- LuAgMo2O8 (space group P-3m1): HSE06 computed bandgap 5.06 eV [expt.: LuAgMo2O8 (scheelite-type, I41/a): band gap 3.08 eV]
- La2CoAg (space group P2/m): PET-OMat-S (machine-learned potential) (remark: without LO-TO splitting) highest phonon wavenumber at q = 0 (without LO–TO splitting) 133 1/cm
- Mo4Co3Ir3 (space group P3m1): PBEsol+DMFT largest persistent d-electron local moment in the paramagnet 0.863 μB, largest instantaneous d-shell magnetic moment 1.777 μB, quasiparticle mass enhancement 1.724
- C8H4N2 (space group P21/c): HSE06+D3 computed smallest valence-to-conduction band gap at the same k-point 4.347 eV